Simulation summary

1. bare AlN(10-10), F atom (bonded to C; F-C 1.34 Å; one of 6 alike) of intact adsorbed octafluorocyclobutane, coverage 1.08 per nm²: r2SCAN on r2SCAN+rVV10 geometries (remark: less sure, as electrons probably drifted into a level that the hole pulls down) q_Bader(F) with the core hole (hole charge included) 0.08 e, number of electrons gained by the adsorbate on core-hole formation from Bader analysis, which overestimates the charge transfer 0.19